First-principles data

Formula & Space group & System & Functional & Remark & Result \\
\hline
Tm2GeTe & R-3m & - & DFT-r2SCAN & 4f moments left out & net moment 0.0 μB/atom \\
Sr$_{4}$RuO$_{6}$ & R$\bar{3}$c & (10$\bar{1}$1) face & DFT-r2SCAN & - & surface energy 1.1 J/m2 \\
Hf2ZnAl5 & Pbam & (201) surface & DFT-r2SCAN & - & surface energy 1.4 J/m2 \\
AgOF & Immm & - & r2SCAN+rVV10 & - & net moment 0.0 μB/atom \\
Ca$_{12}$Be$_{17}$O$_{29}$ & F$\bar{4}$3m & (100) face & DFT-r2SCAN & may be polar & surface energy 1.9 J/m2 \\
GeS$_{2}$ & P4$_{2}$/nmc & - & r2SCAN+rVV10 & no self-trapped carrier was found & hole self-trapping energy 0.00 eV \\
SiTe & Cmc2$_{1}$ & (010) face & band alignment in G0W0 (on r2SCAN's bands) & - & ionisation energy by G0W0 5.33 eV \\
Sr$_{5}$Tl$_{3}$ & I4/mcm & (103) face & DFT-PBEsol & - & surface energy 0.5 J/m2 \\
Fe$_{7}$Sc(PO$_{4}$)$_{8}$ & P1 & (010) face & r2SCAN+U & - & surface energy 0.6 J/m2 \\
LaPd$_{6}$As$_{4}$ & P$\bar{6}$m2 & B$_{i}$ defect & DFT-r2SCAN & - & binding energy of one added B atom -0.38 eV; volume that one added B atom takes up 10.6 Å³; change of the cell's net moment with one B atom added 0.00 μB \\
Ba2Y2O5 & C2/m & Fe on Y's site & the study of a defect in HSE06 (with r2SCAN's lattice and size correction) & - & defect's donor level by HSE06, below the conduction-band bottom 3.66 eV; defect's acceptor level by HSE06, above the valence-band top 2.57 eV; defect's deepest level by HSE06, from the nearer band edge 1.79 eV \\
AgMg$_{2}$GaS$_{4}$ & I$\bar{4}$2m & - & r2SCAN+rVV10 & - & elongation of the equilibrium shape 1.03; flatness of the equilibrium shape 1; share of the equilibrium shape on its main form of face 53 %; mean surface energy of the equilibrium shape 0.72 J/m²; formation energy of a 5 nm particle -1.005 eV per atom; sphericity of the equilibrium shape 0.925 \\
Ag$_{8}$In$_{7}$HfTe$_{8}$Se$_{8}$ & C2 & - & r2SCAN+rVV10 & the magnetic order is undecided & net moment 0.0 μB/atom \\
Li$_{10}$Mg$_{4}$O$_{9}$ & P4$_{2}$/nmc & - & DD-r2SCANH & - & excess of the least direct gap over the band gap by DD-r2SCANH 0.00 eV \\
La5GeTe4 & I4/m & - & r2SCAN+rVV10 & - & volume 33 Å³/atom \\
ordered TiGe$_{0.5}$Si$_{1.5}$ & C222$_{1}$ & (101) face & DFT-PBEsol & - & work function 4.3 eV \\